formula & symmetry & theory & result \\
\hline
Mg3Ni2In & Fd-3m & r²SCAN & closest Ni–In contact distance 2.57 Å; closest Mg–Ni contact distance 2.76 Å \\
Cs2KGaF6 & Fm-3m & r²SCAN & closest Ga–F contact distance 1.91 Å; closest K–F contact distance 2.58 Å; closest Cs–F contact distance 3.19 Å \\
LaYPSe & #160 & r2SCAN+rVV10 & closest Y–P contact distance 2.81 Å; closest La–P contact distance 2.93 Å; closest Y–Se contact distance 2.95 Å \\
Y2Fe2C3 & C2/m & r²SCAN & closest Fe–C contact distance 1.84 Å; closest Y–C contact distance 2.46 Å \\
Cs3Sn2Br7 & I4/mmm & r2SCAN+rVV10 & closest Sn–Br contact distance 2.89 Å; closest Cs–Br contact distance 3.54 Å \\
K$_{2}$AgYBr$_{6}$ & #14 & r2SCAN+rVV10 & closest Y–Br contact distance 2.78 Å; closest Ag–Br contact distance 2.82 Å; closest K–Br contact distance 3.25 Å \\
Rb$_{5}$LaO$_{4}$ & #59 & r2SCAN+rVV10 & closest La–O contact distance 2.28 Å; closest Rb–O contact distance 2.79 Å \\
magnesium cobalt pyrophosphate & #5 & r2SCAN+U & closest P–O contact distance 1.52 Å; closest Mg–O contact distance 2.04 Å; closest Co–O contact distance 2.07 Å \\
Sc$_{2}$BiAs & #194 & r²SCAN & closest Sc–As contact distance 2.76 Å; closest Sc–Bi contact distance 2.99 Å \\
Cu$_{7}$Ag$_{2}$Au$_{2}$ & #2 & r²SCAN & Cu–Cu nearest-neighbor distance 2.45 Å; closest Cu–Au contact distance 2.57 Å; closest Cu–Ag contact distance 2.62 Å \\
C18H18N2S2 & Cc & r2SCAN+rVV10 & closest H–N contact distance 1.01 Å; closest C–H contact distance 1.08 Å; closest C–N contact distance 1.33 Å; C–C nearest-neighbor distance 1.38 Å; closest C–S contact distance 1.67 Å \\
NbO(AsO$_{4}$) & #33 & r²SCAN & closest As–O contact distance 1.67 Å; closest Nb–O contact distance 1.89 Å \\
EuPS$_{3}$ & #14 & r²SCAN & closest P–S contact distance 2.02 Å; closest Eu–S contact distance 3.01 Å \\
SrPdGa4 & Pmma & r²SCAN & closest Pd–Ga contact distance 2.40 Å; closest Sr–Pd contact distance 3.16 Å \\
La$_{3}$Au$_{2}$ & #12 & r²SCAN & Au–Au nearest-neighbor distance 2.92 Å; closest La–Au contact distance 3.00 Å \\
LaAg5Se4 & Immm & r²SCAN & closest Ag–Se contact distance 2.67 Å; closest La–Se contact distance 3.03 Å \\
Sc$_{3}$RuRh$_{2}$Ga$_{3}$ & #189 & r²SCAN & closest Ru–Ga contact distance 2.58 Å; closest Rh–Ga contact distance 2.66 Å; closest Sc–Rh contact distance 2.77 Å \\
ErCuTe2O6Br & No. 14 & r2SCAN+U & closest Te–O contact distance 1.87 Å; closest Cu–O contact distance 1.90 Å; closest Er–O contact distance 2.28 Å; closest Cu–Br contact distance 2.92 Å \\
Mn$_{3}$IrTe$_{8}$ & #166 & r2SCAN+rVV10 & closest Ir–Te contact distance 2.66 Å; closest Mn–Te contact distance 2.70 Å \\
EuAuSb & P63/mmc & r2SCAN+rVV10 & closest Au–Sb contact distance 2.70 Å; closest Eu–Au contact distance 3.41 Å \\
Li5HgCd4 & P4/mmm & r²SCAN & closest Li–Hg contact distance 2.81 Å; closest Li–Cd contact distance 2.85 Å \\
ZrPd3 & Pm-3m & r²SCAN & closest Zr–Pd contact distance 2.83 Å \\
C13H5F5O2 & P21 & r2SCAN+rVV10 & closest C–H contact distance 1.08 Å; closest C–O contact distance 1.23 Å; closest C–F contact distance 1.33 Å; C–C nearest-neighbor distance 1.35 Å \\
Sr3Sb2 & P-3m1 & r2SCAN+rVV10 & closest Sr–Sb contact distance 3.29 Å \\
Mg$_{5}$Ga & #38 & r²SCAN & closest Mg–Ga contact distance 2.99 Å; Mg–Mg nearest-neighbor distance 3.02 Å \\
Cu$_{9}$S$_{8}$ & #225 & r²SCAN & closest Cu–S contact distance 2.18 Å \\
HfCoGa5 & P4/mmm & r²SCAN & closest Co–Ga contact distance 2.42 Å; Ga–Ga nearest-neighbor distance 2.57 Å; closest Hf–Ga contact distance 2.85 Å \\
cubic CsSnI3 & Pm-3m & r2SCAN+rVV10 & closest Sn–I contact distance 3.08 Å; closest Cs–I contact distance 4.35 Å \\
Cs$_{2}$PdAs & #63 & r2SCAN+rVV10 & closest Pd–As contact distance 2.44 Å; closest Cs–As contact distance 3.65 Å \\
RbAg$_{3}$TiSe$_{4}$ & #215 & r2SCAN+rVV10 & closest Ti–Se contact distance 2.41 Å; closest Ag–Se contact distance 2.68 Å; closest Rb–Se contact distance 3.16 Å \\
Ca4RuN4 & P-1 & r²SCAN & closest Ru–N contact distance 1.81 Å; closest Ca–N contact distance 2.34 Å \\
SrLaIn$_{2}$ & #47 & r²SCAN & In–In nearest-neighbor distance 3.38 Å; closest La–In contact distance 3.42 Å; closest Sr–In contact distance 3.60 Å \\